Calculated properties

## non-crystalline Si3N4 with 4.3 surface NH2 and 4.3 surface NH per square nanometer, reaction [C2H3O2]* + RuCpEt(CO)2 → [C2H3O2]Ru(C5H5)Et(CO)* + CO (RuCpEt(CO)2 = dicarbonyl(cyclopentadienyl)(ethyl)ruthenium) at a full inhibitor layer of acetic acid (bound by AcOH + NH2* → C2H3O2* + NH3; 4.3 per nm²), 1.16 nm² cell, gas at 10 Pa
transition-state theory on r2SCAN+rVV10 results
remark: not checked against measurements; from a constrained structure, not a true saddle; its edge-sharing tetrahedra may be unusually reactive; one patch of a glass that a learned potential made; the separated products may be too high; the slab has a lower form; with estimated vibrations
log10 of the net rate per site in s⁻¹, ignoring competing reactions (150 °C): -21.7
log10 of the net rate per site in s⁻¹, ignoring competing reactions (250 °C): -18.3
log10 of the net rate per site in s⁻¹, ignoring competing reactions (350 °C): -15.9

## clean (110) facet of Mo, reaction HfCl4 → HfCl3* + Cl* at a full inhibitor layer of bis(dimethylamino)dimethylsilane (bound by SiMe2(NMe2)2 → SiC6H17N2* + ½ H2; 2.0 per nm²), 1.54 nm² cell, gas at 10 Pa
transition-state theory on rev-vdW-DF2//r2SCAN+rVV10 results
remark: not checked against measurements; from a constrained structure, not a true saddle; the inhibitors move aside, over an unknown barrier; the top may be a constrained point on the way into the layer; with estimated vibrations
log10 of the net rate per site in s⁻¹, ignoring competing reactions (150 °C): -4.0
log10 of the net rate per site in s⁻¹, ignoring competing reactions (250 °C): -3.2
log10 of the net rate per site in s⁻¹, ignoring competing reactions (350 °C): -2.7

## bare W(110), reaction AlMe3 → C3H8Al* + H* (by C-H scission; AlMe3 = trimethylaluminium) at a full inhibitor layer of acetic acid (bound by AcOH → C2H3O2* + ½ H2; 7.4 per nm²), less one molecule per cell,, 1.48 nm² cell, gas at 10 Pa
transition-state theory on optB88-vdW//r2SCAN+rVV10 results
remark: not checked against measurements; assumes that the H is carried off; the inhibitors move aside, over an unknown barrier; with estimated vibrations
log10 of the net rate per site in s⁻¹, ignoring competing reactions (150 °C): -8.8
log10 of the net rate per site in s⁻¹, ignoring competing reactions (250 °C): -7.5
log10 of the net rate per site in s⁻¹, ignoring competing reactions (350 °C): -6.6

## bare TiN(100) slab, reaction SiPh(OMe)3 → C9H13O3Si* + H* (by C-H scission, with the H going to the surface's N; SiPh(OMe)3 = trimethoxy(phenyl)silane), 1.16 nm² cell, gas at 10 Pa
transition-state theory on optB88-vdW//r2SCAN+rVV10 results
remark: r2SCAN+rVV10 missed its lab check on sticking probabilities; crowded by its periodic images; the product can fall back, so it assumes a further step that takes 1 s; with estimated vibrations
log10 of the net rate per site in s⁻¹, ignoring competing reactions (150 °C): -11.7
log10 of the net rate per site in s⁻¹, ignoring competing reactions (250 °C): -9.0
log10 of the net rate per site in s⁻¹, ignoring competing reactions (350 °C): -8.1
log10 of the net rate per site in s⁻¹, ignoring competing reactions (450 °C): -9.1

## non-crystalline SiO2 with 4.1 surface OH groups per square nanometer, reaction O-H* + RuCpEt(CO)2 → O-RuEt(CO)2* + CpH (RuCpEt(CO)2 = dicarbonyl(cyclopentadienyl)(ethyl)ruthenium), 1.45 nm² cell, gas at 10 Pa
transition-state theory on rev-vdW-DF2//r2SCAN+rVV10 results
remark: this method missed its lab check on sticking probabilities; one patch of a glass that a learned potential made; the adsorbed and transition states count from slightly different forms of the surface; the reference surface relaxed to a lower form; the slab has a lower form; with estimated vibrations
log10 of the net rate per site in s⁻¹, ignoring competing reactions (150 °C): -10.4
log10 of the net rate per site in s⁻¹, ignoring competing reactions (250 °C): -8.1
log10 of the net rate per site in s⁻¹, ignoring competing reactions (350 °C): -6.6
log10 of the net rate per site in s⁻¹, ignoring competing reactions (450 °C): -5.5

## amorphous WO3 with 4.1 OH per nm² (a model of tungsten's native oxide), reaction O-H* + Hf(NEtMe)4 → O-Hf(NEtMe)3* + HNEtMe (Hf(NEtMe)4 = tetrakis(ethylmethylamido)hafnium), 1.46 nm² cell, gas at 10 Pa
transition-state theory on HSE06-D3(BJ)//r2SCAN+rVV10 results
remark: r2SCAN+rVV10 missed its lab check on sticking probabilities; an upper limit; no saddle was found; one patch of a glass that a learned potential made
log10 of the net rate per site in s⁻¹, ignoring competing reactions (150 °C): 4.1
log10 of the net rate per site in s⁻¹, ignoring competing reactions (250 °C): 4.1
log10 of the net rate per site in s⁻¹, ignoring competing reactions (350 °C): 4.0
log10 of the net rate per site in s⁻¹, ignoring competing reactions (450 °C): 4.0

## amorphous Al2O3 with 7.2 OH per nm², reaction [C6H13S]* + Mo(CO)6 → [C6H13S]Mo(CO)5* + CO at a full inhibitor layer of hexanethiol (bound by HexSH + OH* → C6H13S* + H2O; 4.5 per nm²), 1.11 nm² cell, gas at 10 Pa
transition-state theory on ωB97M-V//r2SCAN+rVV10 results
remark: not checked against measurements; from a constrained structure, not a true saddle; one patch of a glass that a learned potential made; the slab has a lower form; with estimated vibrations
log10 of the net rate per site in s⁻¹, ignoring competing reactions (150 °C): -32.7
log10 of the net rate per site in s⁻¹, ignoring competing reactions (250 °C): -26.5
log10 of the net rate per site in s⁻¹, ignoring competing reactions (350 °C): -22.3

## amorphous TiO2 (4.1 OH/nm²) after the reaction Ru(dmbd)(CO)3 → Ru(dmbd)(CO)2* + CO, reaction Ru(dmbd)(CO)2* + H2 → Ru(dmbd)(CO)(H2)* + CO, 1.46 nm² cell, gas at 10 Pa
transition-state theory on r2SCAN+rVV10 results
remark: not checked against measurements; one patch of a glass that a learned potential made; the ligand could probably leave far faster unaided; with estimated vibrations
log10 of the net rate per site in s⁻¹, ignoring competing reactions (150 °C): -14.3
log10 of the net rate per site in s⁻¹, ignoring competing reactions (250 °C): -10.5
log10 of the net rate per site in s⁻¹, ignoring competing reactions (350 °C): -7.9
log10 of the net rate per site in s⁻¹, ignoring competing reactions (450 °C): -6.0

## clean (0001) facet of Ru, reaction Ru(dmbd)(CO)3 → C9H9O3Ru* + H* (by C-H scission; Ru(dmbd)(CO)3 = tricarbonyl(2,3-dimethylbutadiene)ruthenium) at a full inhibitor layer of ethanol (bound by EtOH → C2H5O* + ½ H2; 5.7 per nm²), less one molecule per cell,, 1.57 nm² cell, gas at 10 Pa
transition-state theory on r2SCAN+rVV10 results
remark: not checked against measurements; an unconfirmed saddle; assumes that the H is carried off; the inhibitors move aside, over an unknown barrier; with estimated vibrations
log10 of the net rate per site in s⁻¹, ignoring competing reactions (150 °C): -12.3
log10 of the net rate per site in s⁻¹, ignoring competing reactions (250 °C): -10.5
log10 of the net rate per site in s⁻¹, ignoring competing reactions (350 °C): -9.2

## a-Si2N2O surface with 1.7 NH2 nm⁻², 3.4 OH nm⁻² and 3.4 NH nm⁻², reaction N-H* + Hf(NEtMe)4 → N-Hf(NEtMe)3* + HNEtMe (Hf(NEtMe)4 = tetrakis(ethylmethylamido)hafnium), 1.18 nm² cell, gas at 10 Pa
transition-state theory on rev-vdW-DF2//r2SCAN+rVV10 results
remark: this method missed its lab check on sticking probabilities; crowded by its periodic images; its edge-sharing tetrahedra may be unusually reactive; one patch of a glass that a learned potential made; the slab has a lower form; with estimated vibrations
log10 of the net rate per site in s⁻¹, ignoring competing reactions (150 °C): -1.9
log10 of the net rate per site in s⁻¹, ignoring competing reactions (250 °C): -3.4
log10 of the net rate per site in s⁻¹, ignoring competing reactions (350 °C): -4.5
log10 of the net rate per site in s⁻¹, ignoring competing reactions (450 °C): -5.2

## Cu native-oxide surrogate, Cu2O(100) with 5.6 bridging OH per square nanometer, reaction O-H* + HfCpCl3 → O-Hf(C5H5)Cl2* + HCl (HfCpCl3 = trichloro(cyclopentadienyl)hafnium), 1.43 nm² cell, gas at 10 Pa
transition-state theory on r2SCAN+rVV10 results
remark: this method missed its lab check on sticking probabilities; includes a rearrangement of the surface
log10 of the net rate per site in s⁻¹, ignoring competing reactions (150 °C): 4.1
log10 of the net rate per site in s⁻¹, ignoring competing reactions (250 °C): 4.1
log10 of the net rate per site in s⁻¹, ignoring competing reactions (350 °C): 3.8
log10 of the net rate per site in s⁻¹, ignoring competing reactions (450 °C): 3.3

## AlN(0001) with a mixed 3:1 NH2:NH3 termination, one group on every top Al atom, reaction N-H* + Mo(cht)(CO)3 → N-Mo(CO)3(cht·H)* (Mo(cht)(CO)3 = tricarbonyl(cycloheptatriene)molybdenum), 1.00 nm² cell, gas at 10 Pa
transition-state theory on optB88-vdW//r2SCAN+rVV10 results
remark: r2SCAN+rVV10 missed its lab check on sticking probabilities; the polar slab has an unscreened field; the product can fall back, so it assumes a further step that takes 1 s; with estimated vibrations
log10 of the net rate per site in s⁻¹, ignoring competing reactions (150 °C): -26.5
log10 of the net rate per site in s⁻¹, ignoring competing reactions (250 °C): -24.1
log10 of the net rate per site in s⁻¹, ignoring competing reactions (350 °C): -22.5
log10 of the net rate per site in s⁻¹, ignoring competing reactions (450 °C): -21.3

## non-crystalline HfO2 with 6.7 surface OH groups per square nanometer, reaction C3H9OSi* + H* → C3H10OSi at a full inhibitor layer of (diethylamino)trimethylsilane (bound by SiMe3(NEt2) + H* → SiC3H9* + C4H11N; 2.5 per nm²), 1.19 nm² cell
transition-state theory on optB88-vdW//r2SCAN+rVV10 results
remark: r2SCAN+rVV10 missed its lab check on layers' densities and losses; one patch of a glass that a learned potential made; the loss may only thin the layer
log10 of the net rate per site in s⁻¹, ignoring competing reactions (150 °C): -4.2
log10 of the net rate per site in s⁻¹, ignoring competing reactions (250 °C): 0.3
log10 of the net rate per site in s⁻¹, ignoring competing reactions (350 °C): 3.3
log10 of the net rate per site in s⁻¹, ignoring competing reactions (450 °C): 5.4

## bare Cu(111), reaction Hf(NMe2)4 → Hf(NMe2)3* + NMe2* (Hf(NMe2)4 = tetrakis(dimethylamido)hafnium) at a full inhibitor layer of methanethiol (bound by MeSH → CH3S* + ½ H2; 6.1 per nm²), 1.48 nm² cell, gas at 10 Pa
transition-state theory on optB88-vdW//r2SCAN+rVV10 results
remark: not checked against measurements; a product has no bond to the surface, and might desorb; a surface atom is drawn up, over an unknown barrier; an unconfirmed saddle; other bonds change too; the product can fall back, so it assumes a further step that takes 1 s; with estimated vibrations
log10 of the net rate per site in s⁻¹, ignoring competing reactions (150 °C): -27.1
log10 of the net rate per site in s⁻¹, ignoring competing reactions (250 °C): -25.5
log10 of the net rate per site in s⁻¹, ignoring competing reactions (350 °C): -24.3

## amorphous Ta2O5 with 4.7 OH per nm², reaction [C6H5N]H* + Hf(NMe2)4 → [C6H5N]Hf(NMe2)3* + HNMe2 (Hf(NMe2)4 = tetrakis(dimethylamido)hafnium) at a full inhibitor layer of aniline (bound by aniline + OH* → C6H6N* + H2O; 3.9 per nm²), less one molecule per cell,, 1.27 nm² cell, gas at 10 Pa
transition-state theory on optB88-vdW//r2SCAN+rVV10 results
remark: not checked against measurements; from a constrained structure, not a true saddle; one patch of a glass that a learned potential made; the slab has a lower form; the true top may be higher; with estimated vibrations
log10 of the net rate per site in s⁻¹, ignoring competing reactions (150 °C): -5.2
log10 of the net rate per site in s⁻¹, ignoring competing reactions (250 °C): -5.5
log10 of the net rate per site in s⁻¹, ignoring competing reactions (350 °C): -5.7